Simulation summary

When a Zn atom (bonded to 4 O; 3.38 Å from the defect) at interstitial H (charge -1; as a hydroxyl; nearest metals In at 2.5 Å, In at 2.5 Å, In at 2.6 Å, Zn at 2.9 Å and Ga at 3.1 Å) in amorphous form of InGaZnO4 is calculated with HSE06 on r²SCAN geometries (remark: such values missed their lab check; a learned potential made the glass; metals trap two of the electrons, and in HSE06 such forms are almost never as stable as charge +1; includes a lasting rearrangement of the glass), the QCC C_Q for Zn-67 is 16.0 MHz.

When a Zn atom (bonded to 4 O; 2.53 Å from the defect) at interstitial H (charge +1; as a hydroxyl; nearest metals In at 2.5 Å, Zn at 2.5 Å, Zn at 2.5 Å, Zn at 2.7 Å and In at 2.8 Å) in amorphous oxide with a metal composition of In:Ga:Zn = 1:1:4 is calculated with LAK on r²SCAN geometries (remark: such values missed their lab check; a learned potential made the glass; includes a lasting rearrangement of the glass), the QCC C_Q for Zn-67 is -25.9 MHz.

When a Zn atom (bonded to 4 O; 2.70 Å from the defect) at an O vacancy (charge 0; the missing O was bonded to 2 In and 1 Ga; nearest metals Ga at 1.6 Å, In at 1.7 Å, In at 2.2 Å, Zn at 2.7 Å and Ga at 2.7 Å) in amorphous In-Ga-Zn oxide (In:Ga:Zn = 1:3:2) is calculated with r2SCAN meta-GGA (remark: such values missed their lab check; a learned potential made the glass; the sign means little, as η is near 1), the QCC C_Q for Zn-67 is 21.5 MHz and the asymmetry parameter of the nuclear quadrupole interaction is 0.93.

When a Zn atom (bonded to 4 O; 3.30 Å from the defect) at interstitial H (charge +1; as a hydroxyl; nearest metals In at 2.5 Å, Zn at 2.5 Å, Zn at 2.5 Å, Ga at 2.9 Å and In at 3.2 Å) in amorphous In-Ga-Zn oxide (In:Ga:Zn = 1:1:2) is calculated with r2SCAN meta-GGA (remark: such values missed their lab check; a learned potential made the glass), the QCC C_Q for Zn-67 is 28.2 MHz and the asymmetry parameter of the nuclear quadrupole interaction is 0.26.

We ran r²SCAN with semicore states on a Zn atom (bonded to 4 O at 1.87 to 2.13 Å) in amorphous In-Ga-Zn oxide (In:Ga:Zn = 4:2:3) (defect-free, quenched sample 6) (remark: such values missed their lab check; a learned potential made the glass) and found that its QCC C_Q for Zn-67 is 37.2 MHz.

When a Zn atom (bonded to 3 O; 3.06 Å from the defect) at an O vacancy holding two H (charge 0; as two H on metals; the missing O was bonded to 2 In and 1 Zn; nearest metals In at 2.1 Å, In at 2.1 Å, Zn at 2.2 Å, In at 3.2 Å and Zn at 3.2 Å) in amorphous oxide with a metal composition of In:Ga:Zn = 5:1:3 is calculated with LAK on r²SCAN geometries (remark: such values missed their lab check; a learned potential made the glass), the QCC C_Q for Zn-67 is 58.3 MHz.

When a Zn atom (bonded to 5 O; 2.54 Å from the defect) at an O vacancy holding two H (charge +2; as one H on metal and a hydroxyl; the missing O was bonded to 1 In and 3 Zn; nearest metals Zn at 2.0 Å, Zn at 2.3 Å, Zn at 2.4 Å, In at 2.4 Å and Zn at 3.2 Å) in amorphous indium-zinc oxide (1:3 In:Zn) is calculated with HSE06 on r²SCAN geometries (remark: such values missed their lab check; a learned potential made the glass), the QCC C_Q for Zn-67 is 9.8 MHz.

We ran LAK on r²SCAN geometries on a Zn atom (bonded to 4 O; 3.91 Å from the defect) at an O vacancy holding one H (charge -1; as H on metal; the missing O was bonded to 2 In and 1 Ga; nearest metals Ga at 2.0 Å, In at 2.7 Å, In at 3.0 Å, In at 3.1 Å and In at 3.4 Å) in amorphous oxide with a metal composition of In:Ga:Zn = 10:1:1 (remark: such values missed their lab check; a learned potential made the glass; it may ionize in a larger cell; metals trap two of the electrons, and in HSE06 such forms are almost never as stable as charge +1; includes a lasting rearrangement of the glass) and found that its QCC C_Q for Zn-67 is 12.3 MHz.

We ran HSE06 on r²SCAN geometries on a Zn atom (bonded to 4 O; 3.98 Å from the defect) at an O vacancy (charge 0; the missing O was bonded to 1 In and 3 Zn; nearest metals In at 1.9 Å, Zn at 2.0 Å, Zn at 2.5 Å, Zn at 2.6 Å and Zn at 3.3 Å) in amorphous indium-zinc oxide (1:2 In:Zn) (remark: such values missed their lab check; a learned potential made the glass; the structure isn't a minimum in HSE06; includes a lasting rearrangement of the glass) and found that its QCC C_Q for Zn-67 is 23.0 MHz.

We ran LAK on r²SCAN geometries on a Zn atom (bonded to 4 O; to 5 O without the defect; 2.61 Å from the defect) at an O vacancy (charge +2; the missing O was bonded to 2 In and 2 Zn; nearest metals In at 2.5 Å, Zn at 2.6 Å, Zn at 2.6 Å, Zn at 2.6 Å and In at 2.7 Å) in amorphous oxide with a metal composition of In:Ga:Zn = 5:1:6 (remark: such values missed their lab check; a learned potential made the glass) and found that its QCC C_Q for Zn-67 is 35.0 MHz.